NbF5 on Si-terminated NbSi2(10-12) with 5.2 I atoms per nm² preadsorbed, simulation cell of 1.53 nm² in the surface plane by rev-vdW-DF2 (remark: this method missed its lab check on clean surfaces; a ligand has nearly left the adsorbed molecule; it binds differently on the clean surface) -> adsorption energy difference from the bare surface (positive if weaker) 0.13 eV
4H-SiC in P63mc, Zn on Si's site, on the hexagonal site of Si, net spin 2 μB at charge 0 and 1 μB at charge -1, in a metastable form at charge 0 and -1 by r2SCAN + one-dimensional multiphonon theory with HSE06 coupling (remark: the spin is unsure; from an extrapolated curve; other routes probably dominate; such values missed their lab check badly, and real capture can be far faster) -> direct multiphonon-emission cross section for valence-band hole capture at 300 K, q = -1 6e-15 cm²
gaseous GeCl2(NMe2)2, name: dichlorobis(dimethylamino)germane by binary-encounter-Bethe (BEB) theory on G0W0 levels//ωB97X-D3(BJ) (remark: not checked against measurements) -> electron-impact total ionization cross section (TICS) at 70 eV 26.8 Å², electron-impact total ionization cross section (TICS) at 100 eV 25.8 Å², electron-impact total ionization cross section (TICS) at 200 eV 20.2 Å², electron-impact total ionization cross section (TICS) at 500 eV 11.7 Å², electron-impact total ionization cross section (TICS) at 1000 eV 7.04 Å²
bare rutile SnO2(110), ordered monolayer of the thiol C6H5F9S (R-SH → RS* + H*, R = 1H,1H,2H,2H-perfluorohexyl, H* on a surface anion), 3.11 molecules per nm², 2 per cell by rev-vdW-DF2 (remark: not checked against measurements; sensitive to the slab's thickness) -> grafting energy per molecule from the vapour onto the ungrafted surface (favourable when negative) -2.19 eV, SAM formation energy per area vs the unfunctionalized surface and gas-phase precursor (favorable when negative) -6.8 eV/nm²
amorphous HfO2 on amorphous InGaZn4O7, Zn atom (bonded to 4 O at 1.91 to 2.07 Å; 2.3 Å from the defect's centre; 1.5 Å into the amorphous HfO2 from the interface) at an O vacancy (charge +2; 3.1 Å into the amorphous HfO2 from the interface) in a stack by HSE (remark: one small model of the interface; includes a wider rearrangement of the stack) -> Zn IAO charge (ground state) 1.51 e
non-crystalline In–Ga–Zn oxide with [In]:[Ga]:[Zn] = 1:1:4, O atom (bonded to 2 In and 1 Ga at 1.88 to 2.24 Å), quenched sample no. 5, free of defects by HSE06 on r2SCAN geometries (remark: such values missed their lab check; a learned potential made the glass; the sign means little, as η is near 1) -> electric quadrupole coupling constant C_Q of the O-17 nucleus -4.06 MHz
amorphous Ga-Zn-O with Ga:Zn = 1:5, metal with a share of the trapped electrons at interstitial H (charge -1; with two electrons trapped on metals) by LAK ΔSCF on r2SCAN geometries (remark: not checked against measurements; a learned potential made the glass; some sites may ionize in a larger cell; most sites include a lasting rearrangement of the glass; most sites are probably less stable than at charge +1) -> 1-standard-deviation spread of the Ga 2p XPS chemical shift over the 11 sites at which that atom is gallium 0.28 eV
short-circuited metal-ferroelectric-metal capacitor with (001)-oriented Pca21 Hf0.5Zr0.5O2 and RhAl(110) electrodes, 8 cation layers thick, ordered alloy, CsCl-type RhAl strained to match the film, abrupt interfaces, single domain, polarization relative to cubic fluorite by PBEsol on r2SCAN+rVV10 geometries (remark: not checked against measurements) -> out-of-plane electric field Ez inside the film (negative if antiparallel to P) 3.7 MV/cm
O vacancy close to the In0.5Ga0.5As(110)/Al2O3 interface, 2.5 Å into the amorphous Al2O3 from interface 2, the lower (110) face of In0.5Ga0.5As against Al2O3, at a site bonded to 3 Al by HISS (remark: one site in one model; includes a wider rearrangement of the stack; not converged with the cell's size; a lower structure may be missing; the same calculation in HSE06 missed its lab check) -> (+2/0) charge transition level above the VBM of In0.5Ga0.5As 0.26 eV
rhombohedral Bi in R-3m, cleavage along the (10-11) plane, structure type A7, atomic plane spacing at the cut: 2.01 Å by r²SCAN (remark: not checked against measurements; may depend on the slab's thickness) -> relaxed W_sep (1×1 cell, total for the two surfaces) 0.910 J/m^2
substitutional copper (Cu_Ga) with additional hydrogen near the a-SiO2/a-InGaZnO4 heterointerface, depth in a-InGaZnO4 = 2.8 Å, relative to interface 1 by HSE (remark: one site in one model; shallow levels aren't counted; a broken-symmetry spin state) -> energetically favored charge state with the Fermi level at the top of the valence band of amorphous InGaZnO4 3 e, stable charge state at the CBM of amorphous InGaZnO4 0.00 e
a free-standing (111) film of 6 cation layers cut from polar orthorhombic (Pca21) ZrO2, polar axis c, with 1 × (OH⁻ added on the positive face and H⁺ added on the negative face), doped with 1 Ti for Zr per 46 Å² cell, dopants in the outermost cation layer at the polarization's negative face by r2SCAN on r2SCAN+rVV10 geometries (remark: not checked against measurements; sensitive to the arrangement of H) -> doping-induced change in the vacuum level difference (positive polar surface minus negative polar surface) -0.12 eV
bond scission in MoBr2* yielding MoBr* + Br* on hexagonal MoSi2(10-11) terminated by Si atoms by optB88-vdW//rev-vdW-DF2 (remark: the same calculation in rev-vdW-DF2 missed its lab check) -> activation energy from the adsorbed reactant 0.29 eV
AlN, S–vacancy defect pair (S_N–V_N), charge +1, spin 1/2, about C1 symmetry, nucleus: Al with 2 N at 1.87 to 1.88 Å and 1 S at 2.27 Å, with the most spin by PBEsol on HSE06 geometries -> ²⁷Al quadrupolar coupling constant 9.43 MHz, atomic spin population (Voronoi partitioning) 0.200 electrons
monoclinic ordered Sc0.125Al0.875N in Cm, Si at an interstitial site, atomically ordered alloy by DD-RSH-CAM (remark: a lower state may be missing; this method missed its lab check) -> (0/2+) transition level above the valence band 4.19 eV, (0/2+) transition level below the conduction band 1.82 eV
amorphous Ga2O3, Ga atom (bonded to 4 O at 1.80 to 1.85 Å), defect-free, quenched sample 5 by r²SCAN (remark: such values missed their lab check; a learned potential made the glass; the sign means little, as η is near 1) -> C_Q (e²qQ/h) of ⁷¹Ga 13.2 MHz, EFG asymmetry parameter η 1
pristine Co(0001), band of the symmetric Co-Mo stretch of Mo bonded to Cl, four Co and two O (mixed with the motion of the slab's own bonds; one mode per cell) at the reacting site after the step MoO2Cl2 → MoO2Cl* + Cl*, lateral cell size 0.8 nm² by rev-vdW-DF2 (remark: the product may have lower forms) -> d_avg of the bonds involved in the stretching mode 2.314 angstrom
hydroxylated (101) face of α-cristobalite SiO2 with 4.9 OH nm⁻² present as single silanols, band of the Si-O stretch of OH bonded to Si (mixed with the motion of the slab's own bonds; bend of OH bonded to Si; the higher in wavenumber of 2 such; 2 modes per cell) at the reacting site before the step O-MoCl4* + BEt3 → O-MoEtCl3* + BEt2Cl (earlier: MoCl5 binds at O-H and loses Cl as HCl), lateral cell size 1.6 nm² by GGA-PBEsol (remark: not checked against measurements) -> absolute IR intensity A per cell (E-field perpendicular to the surface) 210 km/mol
bare (10-10)-oriented β-Si3N4 surface, B atom (in BCl2; bonded to 2 Cl, and to N of the surface) of reacted BCl3 (split into BCl2 (on N) and Cl (on Si)), coverage 0.76 × 10¹⁴ cm⁻² by PBEsol ΔSCF on r2SCAN+rVV10 geometries (remark: its lab check passed, but had no case like this; other products may be lower; less sure, as electrons probably drifted into a level that the hole pulls down) -> B 1s binding energy (referenced to the vacuum level of the adsorbate-free surface, calibrated to one measured line) 197.76 eV
H2 on Al-terminated Al3Ti(110) with 21.4 H atoms per nm² preadsorbed, simulation cell of 1.4 nm² in the surface plane by r2SCAN+rVV10//rev-vdW-DF2 (remark: the same calculation in rev-vdW-DF2 missed its lab check on clean surfaces) -> Ead (negative = bound) -0.07 eV, adsorption energy difference from the bare surface (positive if weaker) -0.02 eV
interstitial H near the interface of SiO2 on 4H-SiC(11-20), 1.8 Å into the amorphous SiO2 from interface 1, bonded to 1 O at charge +1, bonded to 1 O at charge -1 by HSE (remark: one site in one model; a metastable level; its rebonding leaves an atom further out short of a bond; the defect moves or rebonds away from this site; the H stays a proton, with its electrons on the stack's own atoms; its depth differs with its charge; this method missed its lab check; includes rebonding) -> ΔQ between the relaxed geometries of charge states +1 and 0 3.8 amu^½ Å
In-doped Ir Σ5 (310)[001] symmetric tilt grain boundary (fcc), one solute per 0.94 nm² of boundary area by r²SCAN (remark: this method missed its lab check) -> minimum segregation energy over all sites, relative to a substitutional site in bulk Ir (negative if bound) -1.15 eV
single zirconium atom substituted into the tungsten lattice 4.4 Å beneath the (110) face by rev-vdW-DF2 -> Zr height above the topmost atoms of the clean surface -4.40 angstrom, off-centre displacement of the zirconium atom 0.02 angstrom, Zr–W nearest-neighbour distance 2.78 angstrom, Zr Bader charge 1.12 e, largest atomic displacement in the host lattice 0.06 angstrom
gaseous BeMe2, name: dimethylberyllium by G0W0@ωB97X-D3(BJ)//ωB97X-D3(BJ) (remark: not checked against measurements) -> BE of occupied level 2 (levels counted from the highest, degeneracies grouped) 11.7 eV, BE of occupied level 3 (levels counted from the highest, degeneracies grouped) 13.8 eV, BE of occupied level 4 (levels counted from the highest, degeneracies grouped) 21.9 eV
Co2Si in Pnma, randomly placed Co vacancies, 12.0 per 100 lattice sites, or 18% of the Co sites, begun with parallel moments by LDA on PBEsol geometries (remark: any ferromagnetism of this host is weak, and may not be real; a cell changed shape, which a film might not allow) -> average magnitude of the atomic magnetic moments 0.02 μB, maximum magnitude of the on-site magnetic moment 0.37 μB
polar Pca2₁ phase of HfO2 with 6.25 cat.% In and compensating vacancies on 1.56% of O sites, biaxially strained (-2%) (001) film, single Hf30In2O63 SQS, coherent polarization reversal through the tetragonal structure by r2SCAN+rVV10 (remark: this method missed its lab check; real films switch at far lower fields) -> intrinsic switching field from the maximum slope of the energy path, forward 15.9 MV/cm, intrinsic Ec from the steepest slope of the path (backward) 17.5 MV/cm
Ge segregated to the coincidence interface between Ru(0001) and Ta-terminated TaN(0001) in the WC structure, areal solute density 1/1.01 nm⁻², commensurate 16:13 surface cells, θ = 13.9°, ε(TaN) = 2.2%, 2.2% by r²SCAN (remark: this method missed its lab check; an idealized interface, with no sites tried inside the TaN; the host has moments that may be an artifact; the conductor would break within itself first) -> free-surface minus interface segregation energy per solute atom (Rice-Wang, negative = embrittling), with the solute on the Ru fracture surface -1.02 eV, areal change in interface separation energy caused by the solute, solute left on the Ru surface -0.16 J/m^2
HCOOH* → CHOH* + O* on Rh(111) precovered with 3.0 CH2CHCH2/nm², simulation cell of 1.01 nm² in the surface plane by r2SCAN+rVV10//rev-vdW-DF2 (remark: not checked against measurements; the slab's lower magnetic state isn't used) -> ΔEr (each adsorbed species calculated separately) 0.10 eV
zinc-blende GaAs in F-43m, Ta on Ga's site, charge +1, spin 1/2, about D2d symmetry, nucleus: As with 4 Ga at 2.45 to 2.46 Å, 4.73 Å from the atom with the most spin, mean of 4 alike by DD-PBE0 on HSE06 geometries -> quadrupole coupling constant e²qQ/h of ⁷⁵As -3.90 MHz, atomic spin population (Voronoi partitioning) 0.004 electrons
a shorted capacitor of wurtzite AlN (0001) between O-ended IrO2(101) electrodes, 8 cation planes thick, rutile IrO2 strained to fit the film, single domain, polarized from bottom to top, with one N vacancy in the outermost layer at the bottom interface, one per 50 Å², neutral cell by LDA on r2SCAN+rVV10 geometries (remark: not checked against measurements; an electrode reconstructed) -> vacancy creation energy referred to N2 at 0 K, with no correction 0.65 eV
bare monoclinic HfO2(-111), C atom (bonded to 2 F and C, and to O of the surface) of intact adsorbed hexafluorobutadiene, coverage 0.76 per nm² by r2SCAN ΔSCF on r2SCAN+rVV10 geometries (remark: not checked against measurements; at best metastable, as a reacted form is lower) -> C 1s binding energy shift relative to C bonded to 2 F and C in gas-phase C4F6 0.36 eV, initial-state C 1s binding energy shift with respect to C bound to 2 F and another C in gaseous C4F6 1.09 eV, C 1s BE shift due to final-state effects (ref. C bound to 2 F and C in C4F6 vapour) -0.73 eV
wet-chemical oxidation of the Si-Si bond in the silicon model cluster SiH3-SiH3 by aqueous HO2⁻, no extra waters treated explicitly, 1 molar etchant, oxidation in multiple steps by DLPNO-CCSD(T)/CBS//B3LYP-D4 plus ωB97M-V/SMD solvation (remark: this method missed its lab check; with so few waters the separated reactants lie too high, so the etchant seems too reactive) -> Gibbs energy change ΔG for forming the prereaction complex from the separated reactants at 25 °C 23.5 kJ mol⁻¹, activation free energy from the separated reactants to the first transition state (Si–O bond formation) at 25 °C 31.3 kJ mol⁻¹, ΔG for forming the first intermediate from the separated reactants at 25 °C, prior to bond cleavage -5.4 kJ mol⁻¹, Gibbs energy of the second transition state relative to the separated reactants, Si–O forms and Si–O breaks, 25 °C 25.2 kJ mol⁻¹, Gibbs free energy change from the separated reactants to the second intermediate, an adduct, at 25 °C -5.9 kJ mol⁻¹, Gibbs energy of the third transition state relative to the separated reactants (Si-O forms, Si-Si breaks and O-O breaks, 25 °C) 9.9 kJ/mol